SnSiSe3 [R-3, No. 148]
functional: DFT (LDA)
atomic volume: 23.8 Å3/atom

AgHg2GaSe4 [I-42m, No. 121]
functional: LAK
remark: doubtful: it includes the strain energy of another functional's geometry
formation enthalpy: -0.31 eV per atom

YScO4 [Cm, No. 8], (010)-plane biaxial strain: +1%
functional: hybrid DFT (HSE06)
theoretical electronic band gap: 5.43 eV

MgMnSn [P4/nmm, No. 129]
functional: TM
remark: doubtful: it includes the strain energy of another functional's geometry
formation enthalpy: -0.06 eV per atom

In4GaP5 [I-4, No. 82], uniaxial [100] strain of -1.5%
functional: r2SCAN+D3(BJ)-ATM
strain energy: 1.298 meV/atom
uniaxial stress (+ tensile, − compressive): -1.124 GPa

Ba2CoGa [R3m, No. 160]
functional: DFT-PBEsol
remark: doubtful
avg. Fermi velocity v_F: 2.081 10⁵ m/s

CuAgSi2N2O2 [Pm, No. 6]
functional: PBEsol+D3
effective mass of electrons: 0.36 m₀

pyrochlore lutetium dititanate, uniaxial [001] strain of -1%
functional: DFT (r2SCAN)
strain energy: 1.131 meV/atom
uniaxial stress (+ tensile, − compressive): -3.187 GPa

Y2IrRh [Fm-3m]
functional: DFT (r2SCAN)
formation enthalpy: -0.91 eV per atom

Sn3Ge3C2 [R3m, No. 160]
functional: DFT (r2SCAN)
density of states within about 0.2 eV of the Fermi energy: 0.309 states/eV per atom

Cd2HgZnSe3S [Pmm2, No. 25]
functional: SevenNet-l3i5 (machine-learned potential)
atomic volume: 27.5 Å3/atom

beta-krypton(II) fluoride [P42/mnm, No. 136]
functional: evGW0@r2SCAN
theoretical minimum vertical band gap: 8.129 eV

SrCuSn [P63/mmc]
functional: DFT-PBEsol
atomic volume: 26.3 Å3/atom

Sr2SSe [R-3m]
functional: DFT (r2SCAN)
remark: without LO-TO splitting
top zone-centre optical mode: 212 cm⁻¹

LaFe2In2B [P4/mmm]
functional: hybrid DFT (HSE06)
formation enthalpy: 0.26 eV per atom

Si4GeC3 [Cm, No. 8]
functional: DFT (LDA)
remark: doubtful: it includes the strain energy of another functional's geometry
excess enthalpy over a mechanical mixture of C2/m SiGe and C2/m SiC: 105.0 meV/atom